Simulation summary

[r2SCAN+rVV10] Ba8BiAs3I4 [R-3m, No. 166]: electrons per atom (filled shells, Ba 5p) = 6.0, band centre from the valence band top (filled shells, Ba 5p) = -13.16 eV, electrons per atom (filled shells, Bi 6s) = 1.8, band centre from the valence band top (filled shells, Bi 6s) = -8.86 eV, electrons per atom (filled shells, Bi 6p) = 5.0, band centre from the valence band top (filled shells, Bi 6p) = -0.34 eV